First-principles data

- AuS2Cl (C2221): rev-vdW-DF2 cell volume per atom 24.5 Å³ per atom
- CaSnS3 (Cmcm, No. 63): HSE06 cell volume per atom 21.6 Å³ per atom